According to hybrid DFT (HSE06), the Nb_Ga defect in monoclinic Ga2O3 (octahedral Ga site, charge +1, 1 unpaired electron) has a minimum principal value of the onsite force-constant tensor Φii of the niobium atom of 21.8 eV/Å², an intermediate principal value of the onsite force-constant tensor Φii of the niobium atom of 26.3 eV/Å² and a largest eigenvalue of the on-site force-constant matrix of Nb of 33.6 eV/Å².